Simulation summary

According to PBEsol on HSE06 geometries, W on Zn's site with added H (charge +5; 1.9 Å into the amorphous InGaZn4O7 from the interface; nearest its centre are O at 0.9 Å, H at 1.3 Å and W at 1.3 Å) in a stack of amorphous Al2O3/amorphous InGaZn4O7 heterostructure (remark: atoms' shifts narrowly missed their lab check; one small model of the interface; includes a wider rearrangement of the stack; an unsure alignment) has an initial-state shift in the 2p binding energy of one zinc atom caused by the defect centered 3.4 Å away of 0.71 eV, an initial-state shift in the 1s binding energy of one oxygen atom caused by the defect centered 3.5 Å away of 0.38 eV, an initial-state shift in the 2p binding energy of one gallium atom caused by the defect centered 3.6 Å away of 0.69 eV, an initial-state shift in the 1s binding energy of one oxygen atom caused by the defect centered 3.7 Å away of 0.60 eV and an initial-state shift in the 2p binding energy of one zinc atom caused by the defect centered 4.4 Å away of 0.57 eV.